Simulation summary

According to r2SCAN+rVV10, the ligand transfer F* + BF2Cl → Cl* + BF3, which hands Cl to a top Zn atom (originally bonded to 4 F and 1 O) on fluorinated wurtzite ZnO(10-10), with 11.9 F per nm² (1.34 nm² cell) (remark: the surface is metastable, as it has a lower form) has a length of the new Cl-Zn bond in the product of 2.29 Å.